DFT results

| crystal | system | theory | remark | result |
|---|---|---|---|---|
| MnP-type NiSi(010) with a flat, clean surface | 114 Å² surface cell | LAK + Boltzmann transport | the same calculation in r2SCAN missed its lab check on pure metals | diffuse scattering fraction 1 - p (0 for specular scattering) 0.400; Δρ·d per surface, thick-film limit, averaged over current directions 8.69 μΩ cm nm; Δρ·d per surface, thick-film limit, I ∥ [100] 4.91 μΩ cm nm; Δρ·d per surface, thick-film limit, I ∥ [001] 12.48 μΩ cm nm; non-specularity 1 − p of electron scattering, unrelaxed geometry (0 if specular) 0.329; resistivity size-effect coefficient per surface, Δρ × t, thick-film limit, diffuse limit (p = 0) 21.75 μΩ cm nm |
| fcc Rh(100) with one surface Rh vacancy per cell | 116 Å² surface cell | LAK + Boltzmann transport | the same calculation in r2SCAN missed its lab check | diffuse scattering fraction 1 - p (0 for specular scattering) 0.661; Δρ·d per surface, thick-film limit 4.36 μΩ cm nm; non-specular (diffuse) scattering cross section per defect 25.6 Å²; resistivity-thickness product increment from surface defects, per unit areal density (1 nm⁻²), referenced to the clean surface 1.69 μΩ cm nm |
| bcc Mo(111) slab with one N adsorbate atom per surface supercell | 155 Å² surface cell | PBEsol + Boltzmann transport | the same calculation in r2SCAN missed its lab check | diffuse scattering fraction 1 - p (0 for specular scattering) 0.901; Δρ·d per surface, thick-film limit 10.14 μΩ cm nm; non-specular (diffuse) scattering cross section per defect -8.5 Å²; resistivity-thickness product increment from surface defects, per unit areal density (1 nm⁻²), referenced to the clean surface -0.95 μΩ cm nm |
| bcc W(100) roughened by a two-layer-high mound of about one monolayer of its own atoms | 161 Å² surface cell | PBEsol + Boltzmann transport | the same calculation in r2SCAN missed its lab check; the bare face reconstructs in this cell | diffuse scattering fraction 1 - p (0 for specular scattering) 0.867; Δρ·d per surface, thick-film limit 15.01 μΩ cm nm |